| Compound | System | Functional | Shortest centre–ligand Y–O bond distance [Å] | Longest Y–O distance from the central atom to a ligand [Å] | Smallest O–Y–O bond angle [deg] | Largest ∠O–Y–O [deg] |
|---|---|---|---|---|---|---|
| gaseous Y(OAc)3⁺ | doublet, cation of: tris(acetato)yttrium | ωB97X-D3(BJ) | 2.185 | 2.573 | 47 | 176 |